Calculated properties

PBE gives WCuAl$_{4}$ (#67) a density of states N(E) averaged over approximately E$_{F}$ ± 0.4 eV of 0.519 states/eV per atom.

PBE gives Mn$_{2}$Co$_{2}$N (#65) (remark: doubtful: it includes the strain energy of another functional's geometry) a formation energy per atom of -0.11 eV atom⁻¹.